LDA run on orthorhombic Si4C3Ge (Pmm2), pressure: 3 GPa finished: DOS near EF (about ±0.2 eV) = 0.100 states/eV per atom
HSE06 run on Sc2Zn3Ge (R-3m) finished: V/N = 17.2 A^3/atom